## GaCr3Se5 (space group No. 12)
r2SCAN shifted to the HSE06 gap results
theoretical energy difference ΔE (absorption onset minus band gap): 0.42 eV
direct absorption onset at α = 10 μm⁻¹: 1.66 eV
α_dir(589 nm): 28 per μm
theoretical maximum power conversion efficiency of a 0.5 μm thick solar cell from direct absorption: 16.9 %

## LaScMn2Si2C (space group No. 8)
r2SCAN results
magnetic moment per atom: 0.01 μ_B/atom

## PdGaSn (space group No. 62)
r2SCAN results
interband contribution to ε2 at 3 eV: 14
interband contribution to ε2 at 5 eV: 6.7

## GaVF6 (space group No. 148)
r2SCAN+U results
modulus of rigidity: 43.3 GPa
modulus of elasticity: 93.3 GPa
Poisson ratio (ν): 0.08
calculated density: 4.05 g/cc
bulk modulus (K): 30.7 GPa
AU: 3.1

## Sc6Ir5Ga (space group No. 71)
r2SCAN results
g(EF): 0.18 per eV per atom

## Ag2W2O7 (space group No. 2)
r2SCAN results
mean Bader effective charge QB of Ag: 0.74 e
mean Bader effective charge QB of W: 3.05 e
mean Bader effective charge QB of O: -1.08 e

## BaMnAl4 (space group No. 51)
r2SCAN results
remark: metallic, and in good metals electrons carry most of the heat
Pugh ratio (K/G): 1.29
longitudinal wave speed cL: 5.07 km s⁻¹
transverse acoustic velocity: 3.13 km s⁻¹
average acoustic velocity: 3.45 km s⁻¹
ΘD: 369 K
κph,min: 0.81 W/(m·K)

## MnCo3Zn (space group No. 63)
r2SCAN results
modulus of rigidity: 79.9 GPa
modulus of elasticity: 206 GPa
Poisson ratio (ν): 0.29
calculated density: 8.45 g/cc
bulk modulus (K): 160 GPa
AU: 2.9

## CuMnSe4 (space group No. 14)
r2SCAN results
site-projected magnetic moment of Cu: -0.14 μB
site-projected magnetic moment of Mn: 4.20 μB

## V5Zn (space group No. 65)
r2SCAN results
magnetic moment per atom: 0.00 μ_B/atom

## MgFeInO4 (space group No. 74)
r2SCAN+U results
conduction-band effective mass: 15.00 m₀

## ScNiIrSi2 (space group I-4m2), 193Ir Mössbauer spectrum
r2SCAN results
chemical isomer shift of Ir relative to iridium metal: 0.41 mm/s

## CoNi2IrAl4 (space group No. 166)
r2SCAN results
real permittivity ε′ at 633 nm: -2.9
imaginary part of the dielectric constant at a wavelength of 633 nm: 13

## Yb(NH2)2 (space group I41/amd)
r2SCAN results
site-projected magnetic moment of Yb: 0.12 μB

## Ta2PdPt6 (space group C2/m)
r2SCAN results
DOS at EF with SOC: 0.48 per eV per atom

## Ag6S2F (space group C2/m)
r2SCAN results
atomic volume: 17.1 Å^3/atom